| formula | space group | system | functional | result |
|---|---|---|---|---|
| Ti$_2$AlC | P6$_3$/mmc, No. 194 | MAX phase, relaxed shear along [-12-10] on (10-10) | r2SCAN meta-GGA | distance between the Al-Al neighbours that the load stretches most (at 0% shear strain) 3.055 Å; distance between the Al-Al neighbours that the load stretches most (at 1.4% shear strain) 3.074 Å; distance between the Al-Al neighbours that the load stretches most (at 3.5% shear strain) 3.104 Å; distance between the Al-Al neighbours that the load stretches most (at 7% shear strain) 3.158 Å; distance between the Al-Al neighbours that the load stretches most (at 10.5% shear strain) 3.216 Å; distance between the Al-Al neighbours that the load stretches most (at 14% shear strain) 3.278 Å |
| PtAl2 | Fm-3m | fluorite-type structure, under a constant hydrostatic pressure of 8 GPa, in tension along [100], other stresses relaxed, stress and strain counted from the hydrostatic state | r2SCAN meta-GGA | distance between the Al-Al neighbours that the load stretches most (at 0% tensile strain) 2.900 Å; distance between the Al-Al neighbours that the load stretches most (at 1% tensile strain) 2.929 Å; distance between the Al-Al neighbours that the load stretches most (at 2.5% tensile strain) 2.973 Å; distance between the Al-Al neighbours that the load stretches most (at 5% tensile strain) 3.045 Å; distance between the Al-Al neighbours that the load stretches most (at 7.5% tensile strain) 3.118 Å |